First-principles data

[r²SCAN on r²SCAN+rVV10 geometries] hydroxylated monoclinic ZrO2(-111), with 4.5 bridging OH per nm², surface Zr atom (bonded to 6 O, and to Cl of the adsorbate; 1.6 Å below the adsorbate-free surface's top heavy atom; one of 2 alike) beside reacted SiHCl3 (split into Cl2HSi (on O and Zr) and Cl (on Zr)), coverage 0.75 per nm² (remark: other products may be lower): Bader charge on Zr in the ground state = 2.63 e, Bader charge on Zr in the core-hole state, including the charge of the hole = 2.67 e